First-principles data

According to DFT (r2SCAN), W substituting for Mo (site 3 of 3) in Mo7CrN8 (space group P3m1) (1 in 14) has a lattice constant a of 5.706 Å, a lattice constant c of 5.579 Å, a mean distance from the doped site to its 6 nearest neighbours of 2.147 Å and a change in volume per atom of 0.059 %.